Calculated properties

crystal  space group  system  method  remark  result
RbAg2AuS2  C2/m  C2/m site ordering, fraction of unlike pairs = 33%  r²SCAN  -  harmonic mean of the directional hole effective masses 0.556 m0; relative energy vs. the C2/m ordering with 67% heteroatomic pairs 8.110 meV atom⁻¹
Ag2AlBiO4  P2/m  -  r²SCAN  doubtful  harmonic mean of the directional hole effective masses 0.838 m0
Ba2HfSe4  P21/m  -  PBEsol  -  harmonic mean of the directional hole effective masses 1.145 m0
C12H18Cd2Cl4N6S2  P-1  -  rVV10  doubtful  harmonic mean of the directional hole effective masses 6.325 m0
SbPSe4  P-1  -  vdW-DF-C09  -  harmonic mean of the directional hole effective masses 1.030 m0
ScAl3N4  R3m  (11-20) in-plane biaxial strain of -1.5%  LDA  -  harmonic mean of the directional hole effective masses 1.082 m0
CsAlSe2O8  P-3m1  at 8 GPa  PBEsol  doubtful  harmonic mean of the directional hole effective masses 1.700 m0
Ca3Sc2O6  I4/mmm  at the lattice parameters of Ca3Al2O6  LAK  -  harmonic mean of the directional hole effective masses 1.115 m0